formula; space group; system; functional; result
tetragonal Cd2Pb2S5Sn; I4mm; +1% biaxial strain in the (110) plane; DFT-r2SCAN; volume 24.6 Å³ per atom
orthorhombic Au2InS4Tl; P2221; -; DFT (LDA); density of states within about 0.4 eV of the Fermi energy 0.218 states/eV per atom
orthorhombic AgSbSe; Pnma; -; LAK; calculated E_g 0.39 eV
cubic AuGeSb; F-43m; +1% uniaxial strain along [110]; DFT-PBEsol; volume 23.0 Å³ per atom